DFT results

At the PBEsol level, gamma′-Ni3Al (+0.8% axial strain in the [001] direction) shows a mass per unit volume of 7.724 g/cm³, a mean nearest-neighbor separation of 2.481 Å, a minimum first-shell distance around Al of 2.481 Å, a maximum first-shell Al–neighbour separation r_max of 2.494 Å and an avg. transverse strain εT of -0.306 %. When unstrained Ni3Al (Pm-3m) is measured, the density is 7.5 g/cm³.
At the PBE level, Cu2AlGaO4 (P-3m1) shows a mass per unit volume of 5.534 g/cm³, a mean nearest-neighbor separation of 1.899 Å, a cell parameter a of 2.946 Å, a lattice parameter c of 11.49 Å and a ⟨dNN⟩ (Al site, 6-fold coordination) of 1.950 Å.
According to r2SCAN, LiAsWO6 (#74) has a mass per unit volume of 5.060 g/cm³, a mean nearest-neighbor separation of 1.902 Å, a cell parameter a of 6.748 Å, a cell length b of 7.193 Å, a lattice parameter c of 9.781 Å and a ⟨dNN⟩ (As site, 6-fold coordination) of 1.818 Å.
According to PBE, MgCuPCl (#123) has a mass per unit volume of 3.605 g/cm³, a mean nearest-neighbor separation of 2.445 Å, a cell parameter a of 3.812 Å, a lattice parameter c of 4.891 Å and a ⟨dNN⟩ (Cl site, 6-fold coordination) of 2.612 Å.
According to PBEsol, AuHgPbAs2 (Cm) has a mass per unit volume of 10.61 g/cm³, a mean nearest-neighbor separation of 2.689 Å, a cell parameter a of 11.73 Å, a cell length b of 3.583 Å, a lattice parameter c of 12.58 Å and a lattice parameter β (conventional cell) of 116.6 deg.
According to PBEsol, NaAsSeTe (#156) has a mass per unit volume of 3.828 g/cm³, a mean nearest-neighbor separation of 2.651 Å, a cell parameter a of 4.614 Å, a lattice parameter c of 7.164 Å and a ⟨dNN⟩ (As site, 4-fold coordination) of 2.657 Å.
According to PBEsol, Zr3Si3N8 (#166) has a mass per unit volume of 5.144 g/cm³, a mean nearest-neighbor separation of 1.971 Å, a cell parameter a of 5.879 Å, a lattice parameter c of 15.20 Å and an average distance from the Zr site to its first coordination shell of 2.100 Å.
According to PBEsol, Cd4BeZnSe2Te4 (#156) has a mass per unit volume of 5.698 g/cm³, a mean nearest-neighbor separation of 2.587 Å, a cell parameter a of 4.330 Å, a lattice parameter c of 21.40 Å and a ⟨dNN⟩ (Be site, 4-fold coordination) of 2.464 Å.
At the r2SCAN level, cubic perovskite BaSnO3 (+0.5% axial strain in the [001] direction) shows a mass per unit volume of 7.120 g/cm³, a mean nearest-neighbor separation of 2.239 Å, a minimum first-shell distance around O of 2.065 Å, a maximum first-shell O–neighbour separation r_max of 2.078 Å and an avg. transverse strain εT of -0.117 %. When unstrained BaSnO3 (cubic, Pm-3m) is measured, the density is 7.24 g/cm³ (298 K).
At the PBEsol level, Hf2CS MAX phase shows a mass per unit volume of 11.50 g/cm³, a mean nearest-neighbor separation of 2.364 Å, a cell parameter a of 3.344 Å, a lattice parameter c of 11.96 Å and a ⟨dNN⟩ (Hf site, 3-fold coordination) of 2.274 Å. Measurements on it find a = 3.36, c = 11.99 Å (MAX phase).
At the PBEsol level, Ti3Mo3Si4 (Amm2) shows a mass per unit volume of 6.313 g/cm³, a mean nearest-neighbor separation of 2.486 Å, a cell parameter a of 3.298 Å, a cell length b of 9.265 Å, a lattice parameter c of 9.363 Å and a ⟨dNN⟩ (Si site, 9-fold coordination) of 2.544 Å.
According to rVV10, PbSc2Te4 (#166) has a mass per unit volume of 5.945 g/cm³, a mean nearest-neighbor separation of 2.997 Å, a cell parameter a of 4.293 Å, a lattice parameter c of 42.40 Å and a ⟨dNN⟩ (Pb site, 6-fold coordination) of 3.254 Å.
According to PBE, NaTl2Bi (Fm-3m) has a mass per unit volume of 8.603 g/cm³, a mean nearest-neighbor separation of 3.425 Å, a cell parameter a of 7.909 Å and a ⟨dNN⟩ (Na site, 8-fold coordination) of 3.425 Å.
According to PBE, B2 NiMn has a mass per unit volume of 7.589 g/cm³, a mean nearest-neighbor separation of 2.528 Å, a cell parameter a of 2.919 Å and a ⟨dNN⟩ (Mn site, 8-fold coordination) of 2.528 Å. In experiments on NiMn (Pm-3m), a = 2.97 Å (β, cubic, powder, precipitate isolated from aged Fe-Ni-Mn martensite, X-ray diffraction).
According to PBE+D3(BJ), LuScO2I2 (#99) has a mass per unit volume of 6.565 g/cm³, a mean nearest-neighbor separation of 2.509 Å, a cell parameter a of 3.768 Å, a lattice parameter c of 9.009 Å and an average distance from the I site to its first coordination shell of 3.579 Å.
At the PBEsol level, fluorite-type CoSi2 (Fm-3m) (-3% biaxial strain in the (001) plane) shows a mass per unit volume of 5.169 g/cm³, a mean nearest-neighbor separation of 2.292 Å, a minimum first-shell distance around Co of 2.292 Å, a maximum first-shell Co–neighbour separation r_max of 2.292 Å and an ε⊥ (normal to the (001) plane) of 4.038 %. In experiments on unstrained CoSi2 (CaF2 type, Fm-3m), the density is 4.92 g/cm³.